Within RPBE//r2SCAN+rVV10, the removal of one surface atom as SiBr4(g) on (111) surface of CoSi2, terminated by a Si-Co-Si trilayer and initially bare, after adsorbing 8.2 Br per square nanometre (1.10 nm² cell) (remark: not checked against measurements; an upper bound) is found to have an E_rem, lowest value among the sites found, any ligands sourced from the surface of 1.04 eV.

Within HSE06 on r2SCAN geometries, an O atom (bonded to 3 Ga; 3.50 Å from the defect) at interstitial H (charge +1; as a hydroxyl; nearest metals Ga at 2.4 Å, Ga at 2.8 Å, Ga at 2.8 Å, Zn at 2.8 Å and Ga at 2.9 Å) in amorphous phase of In-Ga-Zn-O with 1:2:1 cation stoichiometry (remark: such values missed their lab check; a learned potential made the glass; includes a lasting rearrangement of the glass) is found to have a ¹⁷O quadrupole coupling constant (C_Q) of 4.87 MHz.

Within HSE06 hybrid DFT, the strontium–vacancy complex (Sr_{Hf}–V_{O}) in hafnium oxide (Pca2_1) (charge +1, spin 1/2, on the O site with 3 Hf at a mean 2.10 Å, about C1 symmetry, nucleus: O with 3 Hf at 2.07 to 2.81 Å, 1 O at 2.19 Å and 1 Sr at 2.67 Å, with the most spin) (remark: this charge is never the stable one; the electron may be partly the host's own) is found to have an oxygen-17 hyperfine interaction tensor eigenvalue closest to zero of 28.5 MHz, an intermediate-magnitude principal value of the ¹⁷O hyperfine tensor of 30.0 MHz, a ¹⁷O principal hyperfine coupling constant (largest in magnitude) of -216 MHz and a core contribution to the ¹⁷O Fermi contact term of 70.3 MHz.

the reaction CH3C(CH3)NCCH2* → CH3CCH3* + CH2CN* on Al/Cu-terminated η2-CuAl(001) (axes b < c < a) was studied in harmonic transition-state theory on rev-vdW-DF2 (remark: this method missed its lab check on barriers), where its log10 kf(200 °C) in s⁻¹ equals 1.8, its log10 kf(300 °C) in s⁻¹ equals 3.7, its log10 kf(400 °C) in s⁻¹ equals 5.1 and its log10(k_rev/s⁻¹) at 300 °C, per site at unit coverages equals 1.2.

Within BEEF-vdW on rev-vdW-DF2 geometries, an ordered monolayer of the phosphonic acid C2H7O3P (R-PO(OH)2 → RPO3H* + H*, R = ethyl, H* on a surface anion) on uncoated GaN(10-10) substrate (2.43 molecules per nm², 2 per cell) (remark: this kind of calculation missed its lab check; such changes were mostly too negative; protons moved, so the layer isn't quite the equation's product) is found to have a work function shift ΔΦ on coating (vacuum-level step, excluding band bending) of 0.62 eV.

The removal of one surface atom as GeI2(g) on initially clean Ge(100)-p(2×2) with buckled dimers after adsorption of 12.5 I atoms per nm² (1.28 nm² cell) was studied in HSE06//r2SCAN+rVV10 (remark: not checked against measurements; a lower structure may exist; a rebuilt layer, which a real surface needn't reach; an upper bound), where its E_rem, lowest value among the sites found, any ligands sourced from the surface equals 0.47 eV.

Within DFT (PBEsol), the band of the antisymmetric N-H stretch of NH2 bonded to Hf and N (one mode per cell) at the reacting site after the step N-HfCl3* + N2H4 → N-HfCl2(NHNH2)* + HCl (earlier: HfCl4 binds at N-H and loses Cl as HCl) on β-Si3N4(0001) with surface densities of 6.0 nm⁻² for NH2 and 6.0 nm⁻² for NH (1.5 nm² cell) (remark: not checked against measurements; the product may have lower forms) is found to have an out-of-plane IR intensity per cell of 4.6 km/mol.

Within PBEsol ΔSCF on r2SCAN+rVV10 geometries, an I atom (bonded to Hf, and to 3 Co of the surface) of intact adsorbed HfI4 on bare Co(0001) (coverage 1.19 per nm²) (remark: its lab check passed, but had no case like this) is found to have an I 3d5/2 core-level binding energy relative to EF (calibrated against one experimental peak) of 620.00 eV.